Simulation summary

r²SCAN with HSE06 band edges gives O on N's site in β-SrCN2 [R-3m] (in the growth that favours it most) a formation energy with Fermi level at valence band top (charge +1) of -0.58 eV, a formation energy with Fermi level at valence band top (charge 0) of 2.41 eV and a formation energy with Fermi level at valence band top (charge -1) of 5.57 eV.
r²SCAN with HSE06 band edges predicts that a vacancy on the P sublattice (V_P) in Al2GaP3 [Cc] (4a (0.37, 0.42, 0.13), allowed μi giving the lowest defect ΔHf) (remark: further charges may be stable) has a formation energy with Fermi level at valence band top (charge +3) of 1.11 eV, a formation energy with Fermi level at valence band top (charge +2) of 1.53 eV, a formation energy with Fermi level at valence band top (charge +1) of 1.86 eV, a formation energy with Fermi level at valence band top (charge 0) of 3.29 eV, a formation energy with Fermi level at valence band top (charge -1) of 4.82 eV and a formation energy with Fermi level at valence band top (charge -2) of 7.14 eV.